Calculated properties

tetragonal Ag3SnSe4 (No. 121); r²SCAN+rVV10; density of states at the Fermi level with spin-orbit coupling: 0.65 per eV per atom